Calculated properties

We ran WC on a (100)-oriented surface of YAgSi in Pnma, #62 (film 14.1 angstroms in thickness) and found that its workfunction is 2.3 eV.